Q: What does DFT-PBEsol give for C2N2Nb3Zr (P4/mmm)?
A: The bulk elastic modulus is 305 GPa.

Q: What does optB88-vdW give for Co10CuNi (P3m1) (remark: doubtful: it includes the strain energy of another functional's geometry)?
A: The heat of formation is 0.03 eV per atom.

Task: estimate the DFT (r2SCAN) result for Fe on the Zn site in MoO4Zn (P2/c) (1 in 4).
Answer: total magnetic moment per cell 4 μ_B and maximum site-projected spin moment 3.577 μ_B

Q: What does DFT (r2SCAN) give for AgCa2Cu2(010) surface (C2/c) (8.4 Å film)?
A: The work function φ is 3.10 eV.

Q: What does AM05 give for Mn on the Nb site in L12 NbRu3 (Pm-3m) (1 in 8) (remark: doubtful)?
A: The total magnetic moment per cell is 1.003 μ_B.

Task: estimate the r2SCANh result for Ga on the Sc site in F4InSc (P-1) (1 in 6).
Answer: theoretical largest eigenvalue gap in the neighborhood of the Fermi level 3.573 eV and theoretical gap between the highest occupied and lowest unoccupied levels 3.573 eV

Q: What does AM05 give for a (001) surface slab of Ag8Cu (about 11 Å thick ({311} on the underlying cubic axes), with Zn for the outermost Ag)?
A: The work function φ is 3.86 eV.

Task: estimate the PET-OMat-S (machine-learned potential) result for CoFe2Pd3 (P4/mmm).
Answer: heat of formation -0.02 eV per atom

Q: What does HSE12 give for Ba4Br5Sb(110) surface (C2/m) (4.7 Å film)?
A: The ionization energy is 4.23 eV.

Task: estimate the hybrid DFT (HSE06) result for BaCuSbSn (Cmcm).
Answer: theoretical VBM–CBM gap 0.00 eV

Q: What does SevenNet-l3i5 (machine-learned potential) give for Pt on the Cd site in zinc-blende CdSe (F-43m) (1 in 16)?
A: The substitution energy is 2.24 eV.

Task: estimate the DFT-PBEsol result for AgCuNi6Pb11Sn (Pm).
Answer: heat of formation 0.09 eV per atom

Task: estimate the mTASK result for MnPdO4 (C2/m) (remark: not the ground state).
Answer: net magnetization 0.50 μB/atom

Task: estimate the hybrid DFT (HSE06) result for L12 AgPt3(311) surface (Pm-3m) (4.8 Å film).
Answer: theoretical VBM–CBM gap 0.00 eV

Q: What does DFT (r2SCAN) give for ordered Al0.25In0.5Ga0.25As (P-42m)?
A: The maximum phonon frequency at Γ (simulation cell) is 338.8 cm-1 and the mixing energy relative to AlGa3As4 and AlIn3As4 in the P-43m structure is 12.67 meV per atom.

Task: estimate the r2SCAN+rVV10 result for AlCrCu(100) surface (P4/nmm) (8.8 Å film).
Answer: density of electronic states g(E) within roughly 0.2 eV on either side of the Fermi level 0.566 states/eV per atom

Task: estimate the SG4 result for Ir3Pt(110) surface (P4/mmm) (3.8 Å film).
Answer: work function φ 5.69 eV

Task: estimate the DFT (r2SCAN) result for Ta5W4Zn(101) surface (P4/mmm) (12.7 Å film).
Answer: theoretical VBM–CBM gap 0.00 eV

Q: What does optB88-vdW give for Cr on the Mn site in F2MnS2Sr2 (P-4m2) (1 in 4) (remark: doubtful: it includes the strain energy of another functional's geometry)?
A: The substitution energy is 0.85 eV.

Task: estimate the HISS result for Ge2Si2Ti5W(010) surface (Cmmm) (4.4 Å film) (remark: doubtful).
Answer: work function φ 3.80 eV

Task: estimate the DFT (r2SCAN) result for the neutral Al vacancy in AlGaS3 (Pnma) (40-atom cell) (remark: doubtful: the cell, or its vacuum, may be too small for this result).
Answer: theoretical largest eigenvalue gap in the neighborhood of the Fermi level 2.633 eV and theoretical gap between the highest occupied and lowest unoccupied levels 0.048 eV

Q: What does r2SCAN+D3(BJ) give for a neutral Ge-on-Si antisite in Sn3SiGe4 (Amm2) (32-atom cell, from the pure elements)?
A: The formation energy is -0.21 eV.

Q: What does DFT (r2SCAN) give for the neutral Zn vacancy in AcN4PZn2 (I-42m) (32-atom cell) (remark: doubtful: the moment doesn't fit the electron count, so bands are partly filled on this k-mesh)?
A: The total magnetic moment per cell is 0.868 μ_B and the maximum site-projected spin moment is 0.050 μ_B.

Q: What does PET-OMat-S (machine-learned potential) give for RuTi5 (P63/mmc)?
A: The G_VRH is 47.02 GPa, the VRH-averaged elastic modulus E is 125.4 GPa, the C11 is 178.6 GPa, the C12 is 78.20 GPa, the C13 is 104.2 GPa and the C33 is 217.1 GPa.